formula & symmetry & system & method & remark & result \\
\hline
gaseous Si(tBu)F3 & - & name: (tert-butyl)trifluorosilane & ωB97M-V//ωB97X-D3(BJ) & not checked against measurements & IE_v 10.91 eV; adiabatic ionization energy 9.86 eV \\
beta-carborundum & - & vanadium replacing C, Δμ$_{i}$ = 0 for all elements, relative to the elemental phases & r²SCAN with HSE06 band edges & not checked against measurements & defect formation energy at mid-gap 5.96 eV; stable charge state q at midgap E$_{F}$ 2 e \\
α-cristobalite SiO2(101) with 4.9 single silanols per nm² & - & band of the wag of SiH2 bonded to I and O (mixed with the bend of OH bonded to Si; one mode per cell) at the reacting site before the step O-SiH2I* + H2O → O-SiH2(OH)* + HI (earlier: SiH2I2 binds at O-H and loses I as HI), 1.6 nm² cell & rev-vdW-DF2 & such values missed their lab check in r2SCAN+rVV10 & vibrational frequency in the harmonic approximation 836 cm^-1 \\
monoclinic HfO2 & P21/c & Si on Hf's site next to interstitial O, charge 0, at a 4-fold site of O, C1 symmetry, local vibrational mode: the 2nd highest of 2, mainly a stretch of O-Si & r²SCAN & its lab check passed, but had no case like this; may lie within the host's longitudinal optical band & vibrational frequency in the harmonic approximation 839 cm^-1; ω$_{harm}$ (defect ²⁸Si → ³⁰Si) 835 cm^-1 \\
amorphous InGaZnO$_{4}$ with a low mass density of 5.53 g cm⁻³ & - & Ga atom (bonded to 4 O; 3.71 Å from the defect) at interstitial H (charge +1; as a hydroxyl; nearest metals Zn at 2.6 Å, In at 2.7 Å, In at 2.8 Å, Ga at 3.2 Å and Ga at 3.2 Å) & HSE06 on r²SCAN geometries & such values missed their lab check; a learned potential made the glass; includes a lasting rearrangement of the glass & gallium-71 quadrupolar coupling C_Q 15.5 MHz \\
CH3NH2 adsorbed on Al-terminated θ-CuAl2(001) & - & - & optB88-vdW//rev-vdW-DF2 & the same calculation in rev-vdW-DF2 missed its lab check on binding energies & Gibbs adsorption energy within the harmonic approximation at 200 °C and 10 Pa 0.11 eV; Gibbs adsorption energy within the harmonic approximation at 300 °C and 10 Pa 0.35 eV; Gibbs adsorption energy within the harmonic approximation at 400 °C and 10 Pa 0.59 eV \\
CH$_{4}$ on Pt(111) & - & - & rev-vdW-DF2 & - & intramolecular C–H bond length of the adsorbed species 1.10 Å \\
elementary step *Al(Me-amd)(CH$_{3}$) → *Al(Me-amd) + *CH$_{3}$ over Al/Sc-terminated Al$_{3}$Sc(111) & - & Me-amd: N,N'-dimethylacetamidinate & harmonic transition-state theory on RPBE//rev-vdW-DF2 & - & 200 °C forward rate constant, log10(k/s⁻¹) 3.4; 300 °C forward rate constant, log10(k/s⁻¹) 5.0; 400 °C forward rate constant, log10(k/s⁻¹) 6.2; log10 of the backward rate constant in site⁻¹ s⁻¹ at 300 °C and unit coverages 9.6 \\
gas-phase formation of MoO(SiH$_{3}$)Cl$_{2}$ and SiH$_{3}$Cl from MoOCl$_{3}$ and Si$_{2}$H$_{6}$ by silylation & - & - & ωB97X-D3(BJ) & - & doublet TS entropy relative to isolated reactants (T = 298 K, p = 1 bar) -188.6 J/(mol K); ZPE contribution to ΔH‡ relative to the separated reactants on the doublet surface 9.8 kJ mol⁻¹ \\
reactant complex of the gas-phase reaction Ru(EtCp)2 + Si(OH)(NH2)3 → Ru(OSi(NH2)3)(EtCp) + EtCpH & - & singlet; second reactant: a molecular model of a silanol on nitride; surface modeled: silicon nitride; EtCpH: 1-ethylcyclopentadiene & ωB97X-D3(BJ) & - & S − S(separated reactants) at 298 K and 1 bar -180.9 J/(mol K); Σq_Hirshfeld (atoms of reactant 1) 0.02 e \\
thermal ALD of Ru on Ru(0001) from Ru(Me-amd)2(CO)2, then NH3, then H2 & - & doses: 10 Pa for 2 s then 100 Pa for 10 s then 100 Pa for 10 s, with 5 s purges, Me-amd: N,N'-dimethylacetamidinate & a mean-field microkinetic model on r²SCAN+rVV10//rev-vdW-DF2 (worse than guessing on published processes) & this model missed its lab check; the model has no sink for the precursor's carbon, so any that stays limits growth; self-limited growth & net Ru GPC at 300 °C 3.5 atoms/nm²; net Ru GPC at 400 °C 3.2 atoms/nm² \\
SiO$_{2}$/Si$_{3}$N$_{4}$ & - & Si atom (bonded to 3 N at 1.80 to 2.12 Å; 3.4 Å from the defect's centre; 6.3 Å into the amorphous Si3N4 from the interface) at an N vacancy (charge -2; spin moment 1 μB; 4.6 Å into the amorphous Si3N4 from the interface) in a stack & PBEsol ΔSCF on HSE06 geometries & atoms' shifts narrowly missed their lab check; one small model of the interface; atoms move off their sites; the frozen core made Si's shifts 12% too large in test molecules & Si 2p core-level shift in the initial-state approximation, with respect to the same atom in the absence of the defect -2.17 eV; final-state component of the Si 2p CLS vs. the same atom in the defect-free cell -0.23 eV \\